SevenNet-l3i5 (machine-learned potential) run on Fe2Si (iron silicide) [P-3m1], -0.8% axial strain in the [0001] direction finished: volume = 10.7 Å³/atom
HSE06 run on intermetallic BaSrAgBi [F-43m] finished: volume = 35.3 Å³/atom
PET-MAD-S 1.6 (machine-learned potential) run on Mg2Cd2HgTe5 (magnesium cadmium mercury telluride) [Cm], (001)-plane biaxial strain: +2% finished: volume = 35.2 Å³/atom
rev-vdW-DF2 run on NbP (niobium phosphide) [I41md] finished: volume = 16.1 Å³/atom
HSE06 run on Ti2CoZn [P4/mmm] finished: volume = 14.0 Å³/atom
PBEsol run on Ti7C2N5 [C2/m] finished: volume = 9.5 Å³/atom
r2SCAN+rVV10 run on Mo2HfSe6 (molybdenum hafnium selenide) [C2/m] finished: volume = 22.5 Å³/atom
PBEsol run on Hf6Zn4CdSi [Cmmm] finished: volume = 17.7 Å³/atom
PET-OMat-S (machine-learned potential) run on LaFeCN [P4/nmm] finished: volume = 12.2 Å³/atom
SevenNet-0 (machine-learned potential) run on Rb2PdPtO4 (rubidium palladium platinum oxide) [Amm2], (100)-plane biaxial strain: +2.4% finished: volume = 23.5 Å³/atom
r2SCAN+D3(BJ) run on C18H10Se4 [P-1] finished: volume = 12.2 Å³/atom
PBEsol run on intermetallic TiZnBi [I4/mmm] finished: volume = 19.8 Å³/atom
r2SCAN run on intermetallic TaMoAuAl5 [Pmm2], (100)-plane biaxial strain: -0.5% finished: volume = 15.4 Å³/atom
r2SCAN run on UFeS3 (uranium iron sulfide) [Cmcm], +0.8% axial strain in the [001] direction (remark: doubtful: the cell isn't fully relaxed) finished: volume = 19.2 Å³/atom
rVV10 run on C7H4BrNS [P21], at 1.5 GPa finished: volume = 11.3 Å³/atom
r2SCAN run on In2TiFCl4 [P4/mmm] finished: volume = 27.3 Å³/atom